DFT results

With PBEsol+D3, we obtain for As₂K₃Na₆P in Immm, #71 (+3% biaxial strain in (010), no Poisson relaxation) a computed minimum vertical band gap of 0.352 eV.

With DSH, we obtain for AsBa₄ISe₂ in P2/m, #10 a computed minimum vertical band gap of 1.392 eV.